Calculated properties

r²SCAN+U predicts that Ta2V4O9 (space group R-3c, no. 167) has a magnetic moment of 0.00 μB/atom. r²SCAN+U+rVV10 gives V2Te2O7F2 (space group P-1, no. 2) a ρ_calc of 5.09 g cm⁻³ and an energy relative to the most stable decomposition products of 14 meV/atom.